Computed values

With DFT-HSE06, we obtain for SrPoO3 in Pna2_1 a calculated band gap of 3.51 eV.
Calculations on Fe3GaB in R-3m with DFT-r2SCAN yield a calculated band gap of 0.00 eV.
With DFT-HSE06, we obtain for Gd8RuTa7O32 in C2 a calculated band gap of 2.73 eV.
With DFT-HSE06, we obtain for RbInAsTe in Cmcm a calculated band gap of 1.55 eV.